Simulation summary

With r2SCAN+rVV10, we obtain for the reaction Si-H* + HfCp(NMe2)3 → Si-Hf(C5H5)(NMe2)2* + HNMe2 (HfCp(NMe2)3 = (cyclopentadienyl)tris(dimethylamido)hafnium) on H-terminated Si$_{0.5}$Ge$_{0.5}$(100)-(2×1) (one H per dimer atom) (1.22 nm² surface unit cell) (remark: one random arrangement of the alloy) a d(Hf–Si) of the new bond in the product of 2.81 Å.